Simulation summary

Crystal, Case, Functional, Result
"layered hexagonal Al0.75Sc0.25N co-doped with 2.08 cat% Zn and 2.08 cat% Hf, held flat", "stress-free, one quasi-random Al34Sc12HfZnN48 cell", r2SCAN+rVV10, mean Bader charge of Al 2.51 e; mean Bader charge of Sc 1.88 e; mean Bader charge of Zn 1.13 e; mean Bader charge of Hf 2.37 e; mean Bader charge of N -2.32 e
"zb-Al0.75Sc0.25N:Zn,Ti with Zn on 8.33% and Ti on 8.33% of cation sites", "stress-free, one quasi-random Al28Sc12Ti4Zn4N48 cell", r2SCAN+rVV10, mean Bader charge of Al 2.48 e; mean Bader charge of Sc 1.86 e; mean Bader charge of Zn 1.06 e; mean Bader charge of Ti 2.01 e; mean Bader charge of N -2.17 e